Computed values

Q: What does LAK on r²SCAN geometries give for diamond (Fd-3m) with N on 3.12% of the C sites (5.5×10²¹ cm⁻³) (periodic array of neutral dopants, at the undoped r2SCAN lattice, site symmetry 3m, no spin-orbit coupling) (remark: not checked against measurements)?
A: The calculated mean in-gap impurity-band position ⟨E<sub>IB</sub>⟩ − E<sub>VBM</sub> (majority spin) is 2.46 eV, the calculated lower edge of the spin-up (majority) impurity band in the bandgap relative to E<sub>V</sub> is 2.05 eV, the calculated E<sub>top</sub> − E<sub>VBM</sub> of the majority-spin in-gap impurity band is 2.79 eV, the electron occupancy of the in-gap impurity band in the majority-spin channel is 100 %, the N contribution to the majority-spin impurity band in the band gap is 27 % and the projection of the spin-up (majority) in-gap impurity band onto the atoms adjacent to N is 48 %.

Task: estimate the TASK on r²SCAN geometries result for β-Ga<sub>2</sub>O<sub>3</sub> (C2/m) with substitutional Re_Ga at a concentration of 1.6×10²¹ cm⁻³ (4.17% of Ga sites) (neutral dopants periodically arranged on C<sub>s</sub> sites with 6-fold oxygen coordination, undoped lattice constants from r2SCAN, SOC omitted) (remark: not checked against measurements; dopant states pin the Fermi level, so the carrier count is an estimate).
Answer: calculated mean in-gap impurity-band position ⟨E<sub>IB</sub>⟩ − E<sub>VBM</sub> (majority spin) 2.99 eV, calculated lower edge of the spin-up (majority) impurity band in the bandgap relative to E<sub>V</sub> 2.78 eV, calculated E<sub>top</sub> − E<sub>VBM</sub> of the majority-spin in-gap impurity band 3.22 eV, electron occupancy of the in-gap impurity band in the majority-spin channel 100 %, Re contribution to the majority-spin impurity band in the band gap 78 % and projection of the spin-up (majority) in-gap impurity band onto the atoms adjacent to Re 14 %

Task: estimate the LAK on r²SCAN geometries result for AlSb (F-43m) at 6.25% Ge occupancy of the Al site (1.1×10²¹ Ge atoms per cm³) (neutral dopants in a periodic supercell, lattice constants fixed at the undoped r2SCAN+rVV10 values, without SOC) (remark: not checked against measurements).
Answer: calculated mean in-gap impurity-band position ⟨E<sub>IB</sub>⟩ − E<sub>VBM</sub> (majority spin) 1.17 eV, calculated lower edge of the spin-up (majority) impurity band in the bandgap relative to E<sub>V</sub> 0.73 eV, calculated E<sub>top</sub> − E<sub>VBM</sub> of the majority-spin in-gap impurity band 1.29 eV, electron occupancy of the in-gap impurity band in the majority-spin channel 94 %, Ge contribution to the majority-spin impurity band in the band gap 20 % and projection of the spin-up (majority) in-gap impurity band onto the atoms adjacent to Ge 51 %

Task: estimate the r2SCAN meta-GGA result for the P6₃mc phase of GaN with 1.39% of its gallium atoms replaced by lead (6.1×10²⁰ cm⁻³) (periodic dopants in charge state q = 0, undoped lattice parameters from r2SCAN, w/o SOC) (remark: not checked against measurements; its carriers are neither clearly free nor bound).
Answer: calculated mean in-gap impurity-band position ⟨E<sub>IB</sub>⟩ − E<sub>VBM</sub> (majority spin) 1.96 eV, calculated lower edge of the spin-up (majority) impurity band in the bandgap relative to E<sub>V</sub> 1.73 eV, calculated E<sub>top</sub> − E<sub>VBM</sub> of the majority-spin in-gap impurity band 2.02 eV, electron occupancy of the in-gap impurity band in the majority-spin channel 99 %, Pb contribution to the majority-spin impurity band in the band gap 30 % and projection of the spin-up (majority) in-gap impurity band onto the atoms adjacent to Pb 51 %

Task: estimate the LAK on r²SCAN geometries result for silicon (space group Fd-3m) substitutionally doped with zinc to 7.7×10²⁰ atoms/cm³ (1.56 atomic percent) (periodic dopants in charge state q = 0, undoped lattice parameters from r2SCAN, w/o SOC) (remark: not checked against measurements; its carriers are neither clearly free nor bound; the valence band edge is ill-defined).
Answer: calculated mean in-gap impurity-band position ⟨E<sub>IB</sub>⟩ − E<sub>VBM</sub> (majority spin) 0.05 eV, calculated lower edge of the spin-up (majority) impurity band in the bandgap relative to E<sub>V</sub> -0.13 eV, calculated E<sub>top</sub> − E<sub>VBM</sub> of the majority-spin in-gap impurity band 0.28 eV, electron occupancy of the in-gap impurity band in the majority-spin channel 57 %, Zn contribution to the majority-spin impurity band in the band gap 13 % and projection of the spin-up (majority) in-gap impurity band onto the atoms adjacent to Zn 23 %

Task: estimate the r2SCAN meta-GGA result for β-Ga<sub>2</sub>O<sub>3</sub> (C2/m) with substitutional Pb_Ga at a concentration of 1.6×10²¹ cm⁻³ (4.17% of Ga sites) (neutral dopants periodically arranged on C<sub>s</sub> sites with 6-fold oxygen coordination, undoped lattice constants from r2SCAN, SOC omitted) (remark: not checked against measurements; another form is close in energy, and other methods may prefer it; its carriers are neither clearly free nor bound).
Answer: calculated mean in-gap impurity-band position ⟨E<sub>IB</sub>⟩ − E<sub>VBM</sub> (majority spin) 2.31 eV, calculated lower edge of the spin-up (majority) impurity band in the bandgap relative to E<sub>V</sub> 1.92 eV, calculated E<sub>top</sub> − E<sub>VBM</sub> of the majority-spin in-gap impurity band 2.41 eV, electron occupancy of the in-gap impurity band in the majority-spin channel 98 %, Pb contribution to the majority-spin impurity band in the band gap 37 % and projection of the spin-up (majority) in-gap impurity band onto the atoms adjacent to Pb 49 %

Task: estimate the LAK on r²SCAN geometries result for Cd-doped AlP (F-43m, 3.8×10²⁰ cm⁻³, 1.56% of Al sites substituted) (periodic dopants in charge state q = 0, undoped lattice parameters from r2SCAN, w/o SOC) (remark: not checked against measurements; its carriers are neither clearly free nor bound; the valence band edge is ill-defined).
Answer: calculated mean in-gap impurity-band position ⟨E<sub>IB</sub>⟩ − E<sub>VBM</sub> (majority spin) 0.07 eV, calculated lower edge of the spin-up (majority) impurity band in the bandgap relative to E<sub>V</sub> 0.04 eV, calculated E<sub>top</sub> − E<sub>VBM</sub> of the majority-spin in-gap impurity band 0.14 eV, electron occupancy of the in-gap impurity band in the majority-spin channel 79 %, Cd contribution to the majority-spin impurity band in the band gap 8 % and projection of the spin-up (majority) in-gap impurity band onto the atoms adjacent to Cd 32 %

Q: What does LAK on r²SCAN geometries give for rutile GeO<sub>2</sub> (P42/mnm) doped with Nb on 4.17% of the Ge sites (1.5×10²¹ cm⁻³) (periodic dopants in charge state q = 0, undoped lattice parameters from r2SCAN, w/o SOC) (remark: not checked against measurements)?
A: The calculated mean in-gap impurity-band position ⟨E<sub>IB</sub>⟩ − E<sub>VBM</sub> (majority spin) is 2.37 eV, the calculated lower edge of the spin-up (majority) impurity band in the bandgap relative to E<sub>V</sub> is 2.36 eV, the calculated E<sub>top</sub> − E<sub>VBM</sub> of the majority-spin in-gap impurity band is 2.38 eV, the electron occupancy of the in-gap impurity band in the majority-spin channel is 100 %, the Nb contribution to the majority-spin impurity band in the band gap is 81 % and the projection of the spin-up (majority) in-gap impurity band onto the atoms adjacent to Nb is 4 %.

Q: What does LAK on r²SCAN geometries give for cubic SrTiO<sub>3</sub> (Pm-3m) doped with Ce on 6.25% of the Sr sites (1.0×10²¹ cm⁻³) (periodic dopants in charge state q = 0, undoped lattice parameters from r2SCAN, w/o SOC) (remark: not checked against measurements; forms that distort the whole host were lower)?
A: The calculated mean in-gap impurity-band position ⟨E<sub>IB</sub>⟩ − E<sub>VBM</sub> (majority spin) is 1.81 eV, the calculated lower edge of the spin-up (majority) impurity band in the bandgap relative to E<sub>V</sub> is 1.80 eV, the calculated E<sub>top</sub> − E<sub>VBM</sub> of the majority-spin in-gap impurity band is 1.81 eV, the electron occupancy of the in-gap impurity band in the majority-spin channel is 100 %, the Ce contribution to the majority-spin impurity band in the band gap is 96 % and the projection of the spin-up (majority) in-gap impurity band onto the atoms adjacent to Ce is 1 %.

Q: What does LAK on r²SCAN geometries give for P-4m2 InAlP<sub>2</sub> with 6.8×10²⁰ Sn atoms/cm³ occupying 6.25% of the In positions (atomically ordered alloy, neutral dopants on a regular lattice, r2SCAN cell of the dopant-free crystal, SOC off) (remark: not checked against measurements; its carriers are neither clearly free nor bound)?
A: The calculated mean in-gap impurity-band position ⟨E<sub>IB</sub>⟩ − E<sub>VBM</sub> (majority spin) is 2.19 eV, the calculated lower edge of the spin-up (majority) impurity band in the bandgap relative to E<sub>V</sub> is 1.99 eV, the calculated E<sub>top</sub> − E<sub>VBM</sub> of the majority-spin in-gap impurity band is 2.26 eV, the electron occupancy of the in-gap impurity band in the majority-spin channel is 94 %, the Sn contribution to the majority-spin impurity band in the band gap is 28 % and the projection of the spin-up (majority) in-gap impurity band onto the atoms adjacent to Sn is 41 %.

Task: estimate the HSE06 on r²SCAN geometries result for rutile GeO<sub>2</sub> (P42/mnm) doped with Ta on 4.17% of the Ge sites (1.5×10²¹ cm⁻³) (periodic dopants in charge state q = 0, undoped lattice parameters from r2SCAN, w/o SOC) (remark: not checked against measurements).
Answer: calculated mean in-gap impurity-band position ⟨E<sub>IB</sub>⟩ − E<sub>VBM</sub> (majority spin) 3.48 eV, calculated lower edge of the spin-up (majority) impurity band in the bandgap relative to E<sub>V</sub> 3.46 eV, calculated E<sub>top</sub> − E<sub>VBM</sub> of the majority-spin in-gap impurity band 3.49 eV, electron occupancy of the in-gap impurity band in the majority-spin channel 100 %, Ta contribution to the majority-spin impurity band in the band gap 76 % and projection of the spin-up (majority) in-gap impurity band onto the atoms adjacent to Ta 4 %